DFT results

| formula | space group | theory | formation energy referenced to the R3̄m phases of PbIn₂O₄ and BaIn₂O₄ [meV atom⁻¹] |
|---|---|---|---|
| BaPbIn4O8 | P2/m | DFT-PBEsol | -8.302 |